First-principles data

PBEsol on r²SCAN+rVV10 geometries predicts that a free-standing (010) film of 6 cation layers cut from monoclinic (P21/c) ZrO2 (at -1.5% biaxial strain, bare) (remark: not checked against measurements) has a surface energy per unit area (mean of both faces, relative to the equally strained crystal) of 1.30 J m-2, an energy difference ΔE relative to the undeformed monoclinic (P21/c) bulk crystal of 362.0 meV per cation, an energy of the corresponding bulk at the same strain with respect to unstrained monoclinic (P21/c) bulk of 9.0 meV per cation and an absolute difference in E_vac between the top and bottom surfaces of 0.00 eV.
LDA on rescaled PBEsol geometries gives the (3 2 -3) free surface of molybdenum disilicide (MoSi2) (C11b structure, unreconstructed, vicinal to (110)) (remark: not checked against measurements) a surface energy per unit area of 2.75 J m-2.
r²SCAN on r²SCAN+rVV10 geometries gives a free-standing (210) film of 5 cation layers cut from brookite (Pbca) TiO2 (indexed on a 9.2 × 5.4 × 5.1 Å cell, bare) (remark: not checked against measurements) a surface energy per unit area (mean of both faces) of 0.92 J m-2 and an absolute difference in E_vac between the top and bottom surfaces of 0.00 eV.
r²SCAN+rVV10 predicts that a vacuum-separated Hf0.5Zr0.5O2 (110) slab containing 3 cation layers and constructed from the monoclinic structure (space group P21/c) (Hf and Zr alternating from plane to plane, clean and uncapped) (remark: not checked against measurements; it may have no barrier to the lower form; only metastable) has a surface energy per unit area (mean of both faces) of 2.13 J m-2, a total energy relative to the bulk m-phase (P21/c) of 1689.7 meV per cation, an E − E_min (E_min: lowest energy found for this film) of 76 meV per cation and an absolute difference in E_vac between the top and bottom surfaces of 0.04 eV.
one-shot HSE06 on r²SCAN+rVV10 orbitals and geometries gives a free-standing (01-11) film of 6 cation layers cut from hexagonal (P-3m1) La2O3 (indexed with a = 3.9 Å, b = 3.9 Å, c = 6.1 Å, (2×1) slab, each surface with 3 adsorbed H2O per 55 Å²) (remark: the same calculation in r2SCAN+rVV10 missed its lab check) a surface energy per unit area (mean of both faces, relative to the crystal and free H2O at 0 K) of -0.36 J m-2 and an E_ads per H2O on the clean slab (negative if exothermic) of -1.177 eV.
PBEsol on r²SCAN+rVV10 geometries predicts that a free-standing (001) film of 6 cation layers cut from polar orthorhombic (Pca21) HfO2 (polar axis c, with 1 × (NH2⁻ added on the positive face and H⁺ added on the negative face) per 26 Å² cell) (remark: not checked against measurements) has a surface energy per unit area (mean of both faces, relative to the crystal and free NH3 at 0 K) of 1.42 J m-2, an E_rel w.r.t. monoclinic P21/c bulk and NH3(g) at 0 K of 446.6 meV per cation and a relative energy of the parent bulk polymorph, referenced to bulk monoclinic P21/c of 60.0 meV per cation.
LDA on r²SCAN+rVV10 geometries gives a free-standing (110) film of 10 cation layers cut from zinc blende (F-43m) GaN (bare slab, Miller indices for a 4.5 × 4.5 × 4.5 Å cell) (remark: not checked against measurements) a surface energy per unit area (mean of both faces) of 2.12 J m-2, an energy difference ΔE relative to the bulk P63mc wurtzite polymorph of 390.9 meV per cation, an energy of the crystal that it was cut from relative to the bulk wurtzite (P63mc) phase of 11.4 meV per cation and an absolute difference in E_vac between the top and bottom surfaces of 0.00 eV.
r²SCAN+rVV10 gives a free-standing (0001) film of 9 cation layers cut from layered hexagonal (P63/mmc) AlN (bare slab, Miller indices for a 3.3 × 3.3 × 4.1 Å cell) (remark: not checked against measurements) a surface energy per unit area (mean of both faces) of 1.18 J m-2, an energy difference ΔE relative to the bulk P63mc wurtzite polymorph of 364.7 meV per cation, an energy of the crystal that it was cut from relative to the bulk wurtzite (P63mc) phase of 211.8 meV per cation and an absolute difference in E_vac between the top and bottom surfaces of 0.00 eV.